| crystal | space group | functional | result |
|---|---|---|---|
| LaMgPd6 | No. 123 | r2SCAN meta-GGA | closest Mg–Pd contact distance 2.76 Å; first-neighbor distance r(Pd–Pd) 2.76 Å; closest La–Pd contact distance 2.92 Å |
| Pt12In3Bi | No. 123 | r2SCAN meta-GGA | closest Pt–In contact distance 2.81 Å; first-neighbor distance r(Pt–Pt) 2.82 Å; closest Pt–Bi contact distance 2.85 Å |
| TiCl4·5H2O | No. 15 | r2SCAN+rVV10 | closest O–H contact distance 0.97 Å; closest Ti–O contact distance 2.02 Å; closest H–Cl contact distance 2.23 Å; closest Ti–Cl contact distance 2.29 Å |
| BaMgIn2Sn | No. 44 | r2SCAN meta-GGA | closest In–Sn contact distance 2.86 Å; first-neighbor distance r(In–In) 2.91 Å; closest Mg–In contact distance 2.94 Å; closest Ba–Sn contact distance 3.75 Å |
| Rb2TaBr4F2 | No. 12 | r2SCAN+rVV10 | closest Ta–F contact distance 1.91 Å; closest Ta–Br contact distance 2.60 Å; closest Rb–F contact distance 3.13 Å |
| Sr2InGa3Al4 | No. 115 | r2SCAN meta-GGA | closest Ga–Al contact distance 2.54 Å; closest In–Al contact distance 2.72 Å; closest Sr–Al contact distance 3.42 Å |
| Ag2TaSe4 | P-42m | r2SCAN+rVV10 | closest Ta–Se contact distance 2.43 Å; closest Ag–Se contact distance 2.61 Å |
| K5PuO6 | C2/m | r2SCAN+U | closest Pu–O contact distance 2.01 Å; closest K–O contact distance 2.63 Å |
| NiRhAsO6 | No. 163 | r2SCAN+U | closest As–O contact distance 1.84 Å; closest Rh–O contact distance 1.95 Å; closest Ni–O contact distance 2.09 Å |
| C6H10Br2Cl2CuN8 | No. 14 | r2SCAN+rVV10 | closest C–H contact distance 1.08 Å; first-neighbor distance r(N–N) 1.28 Å; closest C–N contact distance 1.32 Å; closest C–Cl contact distance 1.79 Å; closest Cu–N contact distance 1.96 Å; closest Cu–Br contact distance 2.47 Å |
| MgPdTi6S12 | C2/m | r2SCAN meta-GGA | closest Ti–S contact distance 2.40 Å; closest Mg–S contact distance 2.55 Å; closest Pd–S contact distance 2.55 Å |
| Tl3Np2PuSe6 | No. 12 | r2SCAN+rVV10 | closest Np–Se contact distance 2.93 Å; closest Pu–Se contact distance 2.93 Å; closest Tl–Se contact distance 3.30 Å |